1. Mo2Re2S5Te3 [Pm, #6], neutral Re vacancy (4-fold site), 48-atom simulation cell, with respect to the elemental phases: optB88-vdW (remark: doubtful: it includes the strain energy of another functional's geometry) ΔEf 1.1 eV
2. AgAlGeO4 [I-4, #82]: DFT-HSE06 calculated max. energy gap near EF 3.462 eV, calculated electronic gap between occupied and empty levels 3.462 eV
3. ZrNbCN [Pmm2, #25], O incorporated on the N sublattice (next to 4 Nb and 2 Zr), 1 in every 8 substituted: DFT-r2SCAN substitutional energy -1.8 eV
4. RbAgS3(001) slab [C2/c, #15], 7.0-Å-thick slab: DFT-PBEsol IP 4.6 eV
5. Ni7B3 [P6_3mc, #186], neutral B vacancy, Ni-rich environment, 40 atoms per supercell: DFT-HSE06 (remark: doubtful: it includes the strain energy of another functional's geometry) ΔEf 0.9 eV
6. EuAgSeF(100) slab [P4/nmm, #129], 10.2-Å-thick slab: DFT-PBEsol mean nearest-neighbour distance 2.535 Å, geometric slab thickness excluding atomic radii 8.326 Å, min. internuclear distance 2.342 Å
7. Cd5S2Se3 [R3m], (11-20) surface, 4.2 Å film: DFT-r2SCAN surface energy σ 0.3 J m⁻²
8. PbCdSnTe3(100) slab [Imm2, #44], 8.8-Å-thick slab: DFT-r2SCAN IP 4.6 eV
9. AuNiSb [F-43m], Hg substituting for Au, 1 in 8: SCAN+rVV10 (remark: doubtful) substitutional energy 0.3 eV
10. Mg4VO5 [I4/m, #87]: DFT-PBEsol (remark: not the ground state) volume 9 Å³/atom
11. Fe2Zr3Si4, film with its surfaces parallel to the (010) planes, approximately 8 Å thick, indexed in the unit cell of the ordered structure: HISS calculated band-gap energy 0.0 eV
12. Na2ThAg2Se4(001) slab [C2/m, #12], 20.8-Å-thick slab: HISS conduction band minimum below the vacuum level 2.3 eV
13. CaY2Zn2, (100) film, about 12 Å thick (on the ordered crystal's own axes): DFT-r2SCAN DOS near EF (about ±0.2 eV) 0.956 states/eV per atom
14. Ta2C [P-31m], (10-10) surface, 7.8 Å film: PET-OMat-S (machine-learned potential) surface energy σ 3.1 J m⁻²
15. Zr2PtNi2 [P4/mbm], Au substituting for Pt, 1 in 6: r²SCAN+rVV10+SOC DOS near EF (about ±0.4 eV) 0.641 states/eV per atom
16. Cd6Zn6S9Te2Se [P31m]: DFT-PBEsol E_form -0.6 eV/atom